LDA+SOC gives orthorhombic Hf4FeCu3 in Pmmm, No. 47 a calculated bandgap energy of 0.0 eV.